Calculated properties

Formula, Symmetry, System, Functional, Result, expt.
CaSe (calcium selenide), "P63/mmc, hexagonal", -, r²SCAN, crystallographic density D_x 3.10 g/cm^3; energy of cohesion 4.48 eV atom⁻¹, "CaSe (Fm-3m): density 3.8 g/cm³, cohesive energy 776 kJ/mol (heats of formation)"
Sn6Fe3Ge, "C2/m, monoclinic", -, r²SCAN, crystallographic density D_x 7.72 g/cm^3; E_hull (compound itself excluded from the hull) 258 meV per atom; energy of cohesion 3.52 eV atom⁻¹; total DOS at the Fermi energy 0.46 per eV per atom, -
CuLa2SrO5, "C2/m, monoclinic", -, r²SCAN, crystallographic density D_x 5.94 g/cm^3; E_hull (compound itself excluded from the hull) 90 meV per atom; energy of cohesion 5.91 eV atom⁻¹, -
Co6Ir2B, P42/m, -, r²SCAN, crystallographic density D_x 12.19 g/cm^3; E_hull (compound itself excluded from the hull) 86 meV per atom; energy of cohesion 5.40 eV atom⁻¹; total DOS at the Fermi energy 0.63 per eV per atom, -
MgGa2SnO6, Pna21, -, r²SCAN, crystallographic density D_x 5.75 g/cm^3; energy of cohesion 4.97 eV atom⁻¹, -
Lu2SnO4, P21/c, -, r2SCAN+rVV10, crystallographic density D_x 8.98 g/cm^3; E_hull (compound itself excluded from the hull) 83 meV per atom; energy of cohesion 6.58 eV atom⁻¹, -
Th3P4-type Th3As4, -, nonmagnetic calculation, r2SCAN+rVV10, crystallographic density D_x 9.46 g/cm^3; energy of cohesion 6.01 eV atom⁻¹, -
YIF8, "P-1, triclinic", -, r2SCAN+rVV10, crystallographic density D_x 4.29 g/cm^3; E_hull (compound itself excluded from the hull) 35 meV per atom; energy of cohesion 4.11 eV atom⁻¹, -
CuHgPCl, I41/amd, -, r2SCAN+rVV10, crystallographic density D_x 5.46 g/cm^3; E_hull (compound itself excluded from the hull) 143 meV per atom; energy of cohesion 2.73 eV atom⁻¹, -
Pd2Se3, "P-31m, trigonal", nonmagnetic calculation, r2SCAN+rVV10, crystallographic density D_x 7.31 g/cm^3; energy of cohesion 3.69 eV atom⁻¹; total DOS at the Fermi energy 0.378 per eV per atom, -
HfPdBi2O6, "P21/c, monoclinic", -, r2SCAN+rVV10, crystallographic density D_x 9.68 g/cm^3; E_hull (compound itself excluded from the hull) 48 meV per atom; energy of cohesion 5.25 eV atom⁻¹, -
AlBe20Fe20Si19, "P4, tetragonal", -, r²SCAN, crystallographic density D_x 5.37 g/cm^3; E_hull (compound itself excluded from the hull) 31 meV per atom; energy of cohesion 4.60 eV atom⁻¹; total DOS at the Fermi energy 0.17 per eV per atom, -